DFT results

Within PBE+D3(BJ), an ultrathin sheet of CdI2-type SnSe2 (3 layers) is found to have a cleavage energy of 0.38 J/m2.
The (110) surface of rock-salt BaTe (Fm-3m) (9.8 Å film) was studied in HSEsol, where its computed smallest direct gap equals 2.423 eV.
HfSiGeN4 (Cm) was studied in rVV10, where its computed band gap equals 1.84 eV.
Within PBEsol, Al3InAsSb3 (R3m) is found to have an energy of formation of -0.15 eV/atom.
Within PET-OMAD-S+D3(BJ) (machine-learned potential), the LiF(001) surface (16.0 Å film) is found to have a surface energy of 0.72 J/m2. When LiF (Fm-3m) is measured, the surface energy is 0.34 J/m² (single crystal).
Within LDA, the V_Au× defect in K5AuPAs (P6_3mc) (32-atom cell) is found to have a mean outward shift of the defect site's first shell of neighbours of -0.210 Å and a largest shift of a host atom of 0.211 Å.
The (010) surface of orthorhombic Cu2GeSe3 (Imm2) (17.8 Å film) was studied in LDA (remark: doubtful), where its density of states within about 0.2 eV of the Fermi level equals 0.165 states/eV per atom.
Within BLYP, a sheet of Bi4Sb2S9 is found to have an electron affinity of 4.92 eV.